## amorphous SiO2 with 4.1 F/nm², etch step (*O)2SiF2 + Cl(g) → (*O)SiClF2 + *O• (Cl• breaking the Si-O back bond, from the Si side), at a site where one Si atom starts bonded to F at 1.56, F at 1.58, O at 1.60, O at 1.61 Å, 1.45 nm² cell
HSE06-D3(BJ)//r2SCAN+rVV10 with a ωB97M-V cluster correction results
remark: not checked against measurements; one patch of a glass that a learned potential made; one site of one small amorphous model; the surface is metastable, as it has a lower form; without the halogen atom's spin-orbit coupling
adsorption energy before reaction (negative if bound): -0.18 eV
reaction energy (from the separated reactants to the product): 1.27 eV

## SH,H-co-terminated Ge(100)-(2×1), one SH and one H per dimer, with same-side placement of every SH in the row, etch step (*Ge)2(*GeH)Ge(SH) + H2O(g) → (*Ge)2(*GeH)Ge(OH) + H2S(g) (H2O replacing SH), at a site where one Ge atom starts bonded to S at 2.26, Ge at 2.45, Ge at 2.46, Ge at 2.50 Å, 1.28 nm² cell
r2SCAN+rVV10 results
remark: not checked against measurements
adsorption energy before reaction (negative if bound): -0.44 eV
reaction energy (from the separated reactants to the separated products): 0.49 eV
reaction energy (from the separated reactants to the separated products, at the best site found): 0.40 eV
reaction energy (from the separated reactants to the adsorbed products, before desorption): 0.19 eV
desorption energy of the gaseous product: 0.30 eV

## H-terminated Si(110) (one H per surface Si atom), etch step (*Si)(*SiH)2SiBr + HBr(g) → (*SiH)2SiBr2 + *SiH (HBr breaking the Si-Si back bond), 1.25 nm² cell
r2SCAN+rVV10 results
remark: not checked against measurements
adsorption energy before reaction (negative if bound): -0.21 eV
reaction energy (from the separated reactants to the product): -0.43 eV

## 2×1-reconstructed clean Ge(001), reaction SbH3(g) → SbH2* + H* (dissociative adsorption; SbH2 goes to the Ge atom and H to the Sn atom) at the two atoms of one dimer (bare Ge and bare Sn), 2.56 nm² cell
r2SCAN+rVV10 results
remark: not checked against measurements
adsorption energy before reaction (negative if bound): -0.88 eV
reaction energy (from the separated reactants to the product): -1.61 eV

## adsorbate-free α-Al2O3(0001), etch step Cl2(g) → Cl (on 1 Al) + Cl (on 1 O), with the surface's O-Al formed (Cl2 breaking its Cl-Cl bond), 1.37 nm² cell
r2SCAN+rVV10 results
remark: not checked against measurements
adsorption energy before reaction (negative if bound): -0.67 eV
reaction energy (from the separated reactants to the product): -0.96 eV

## dimerized Si0.5Ge0.5(100)-2×1 with one H adsorbed at each end of every dimer, reaction Si-H* + ZrCp(NMe2)3 → Si-Zr(C5H5)(NMe2)2* + HNMe2 (ligand exchange on a hydrogen-ended surface), 1.22 nm² cell
RPBE//r2SCAN+rVV10 results
remark: not checked against measurements; one random arrangement of the alloy
adsorption energy before reaction (negative if bound): 0.50 eV
reaction energy (from the separated reactants to the separated products): 0.63 eV
reaction energy (from the separated reactants to the adsorbed products, before desorption): 1.25 eV
desorption energy of the gaseous product: -0.62 eV

## H-precovered InN(000-1), reaction Ga(CH3)3(g) + H* → Ga(CH3)2* + CH4(g) (exchange with a surface group; the molecule's C atom bonds to the surface group's H atom, and the rest of the molecule stays on the surface) at a surface N atom, H on three top atoms in four, 1.30 nm² cell
rev-vdW-DF2//r2SCAN+rVV10 results
remark: not checked against measurements
adsorption energy before reaction (negative if bound): -1.56 eV
reaction energy (from the separated reactants to the separated products): -0.71 eV
reaction energy (from the separated reactants to the adsorbed products, before desorption): -0.88 eV
desorption energy of the gaseous product: 0.17 eV

## clean InP(111)A-2×2, reaction AsH2C(CH3)3(g) → AsHC(CH3)3* + H* (dissociative adsorption; AsHC(CH3)3 goes to the In atom and H to the P atom) at two bonded surface atoms (bare In and bare P), 1.80 nm² cell
r2SCAN+rVV10 results
remark: not checked against measurements
adsorption energy before reaction (negative if bound): -0.72 eV
reaction energy (from the separated reactants to the product): -0.95 eV

## F/NH-terminated β-Si3N4(0001) (6.0 F/nm², 6.0 NH/nm²), etch step (*N)2(*NH)SiF + COF2(g) → (*N)2SiF2 + *NH(COF) (COF2 breaking the Si-N back bond (to *NH)), 1.50 nm² cell
RPBE//r2SCAN+rVV10 results
remark: not checked against measurements
adsorption energy before reaction (negative if bound): 0.15 eV
reaction energy (from the separated reactants to the product): 2.93 eV
reaction energy (from the separated reactants to the product, at the best site found): 1.97 eV

## LiF (100) surface, ligand transfer F* + B(NMe2)3 → NMe2* + BF(NMe2)2, which hands NMe2 to a top Li atom (originally bonded to 5 F), 1.18 nm² cell
RPBE//r2SCAN+rVV10 results
remark: not checked against measurements
adsorption energy before reaction (negative if bound): 0.40 eV
reaction energy (from the separated reactants to the separated products, in the surface's lowest form found): 2.27 eV

## pristine rutile GeO2(110), etch step PF3(g) → F (on 1 Ge) + PF2 (on 1 O) (PF3 breaking its P-F bond), 1.07 nm² cell
r2SCAN+rVV10 results
remark: not checked against measurements; sensitive to the slab's thickness
adsorption energy before reaction (negative if bound): -0.84 eV
reaction energy (from the separated reactants to the product): -1.51 eV

## H/GaN(0001), with the reaction site excluded from the H coverage, reaction N2H4(g) + CH3* → N2H3* + CH4(g) (exchange with a surface group; the molecule's H atom bonds to the surface group's C atom, and the rest of the molecule stays on the surface) at a surface Ga atom, H on three top atoms in four, a neighbouring Ga bears H, 1.05 nm² cell
RPBE//r2SCAN+rVV10 results
remark: not checked against measurements
adsorption energy before reaction (negative if bound): -1.13 eV
reaction energy (from the separated reactants to the separated products): -1.02 eV
reaction energy (from the separated reactants to the adsorbed products, before desorption): -0.82 eV
desorption energy of the gaseous product: -0.20 eV

## bare anatase TiO2(001), etch step *TiF2 + HF(g) → *TiF2-F + H (on 1 F) (HF splitting its H-F bond; once the site has reacted with 2 HF), 1.28 nm² cell
ωB97M-V//r2SCAN+rVV10 results
remark: not checked against measurements; the surface is metastable, as it has a lower form
adsorption energy before reaction (negative if bound): -0.75 eV

## hydroxylated m-HfO2(-111) slab carrying 2.3 terminal OH and 2.3 bridging OH groups per square nanometre, reaction OH* + MeOH → OMe* + H2O (surface group's replacement), 1.31 nm² cell
RPBE//r2SCAN+rVV10 results
remark: not checked against measurements
adsorption energy before reaction (negative if bound): -0.56 eV
reaction energy (from the separated reactants to the separated products): 0.26 eV
reaction energy (from the separated reactants to the adsorbed products, before desorption): -0.10 eV
desorption energy of the gaseous product: 0.37 eV

## bare (111)B face of GaAs reconstructed with 2×2 periodicity, reaction GaCl3(g) → GaCl2* + Cl* (dissociative adsorption) at two atoms of one trimer (bare As and bare As), 1.66 nm² cell
RPBE//r2SCAN+rVV10 results
remark: not checked against measurements
adsorption energy before reaction (negative if bound): 0.03 eV
reaction energy (from the separated reactants to the product): 0.53 eV

## otherwise H-covered AlN(0001), reaction B(C2H5)3(g) + NH2* → NH(B(C2H5)2)* + C2H6(g) (exchange with a surface group; the two bonds swap partners) at a surface Al atom, H on three top atoms in four, a neighbouring Al bears H, 1.00 nm² cell
HSE06-D3(BJ)//r2SCAN+rVV10 results
remark: not checked against measurements; includes a rearrangement of the surface; the surface rearranged as it relaxed
adsorption energy before reaction (negative if bound): -1.08 eV

## 5-fold site of α-AlF3(01-12), ligand transfer F* + Si(CH3)3(NMe2) → NMe2* + SiF(CH3)3, which hands NMe2 to a top Al atom (originally bonded to 5 F), 1.92 nm² cell
HSE06-D3(BJ)//r2SCAN+rVV10 results
remark: not checked against measurements
adsorption energy before reaction (negative if bound): -1.34 eV
reaction energy (from the separated reactants to the adsorbed products, before desorption): -0.49 eV
reaction energy (from the separated reactants to the separated products, in the surface's lowest form found): 0.20 eV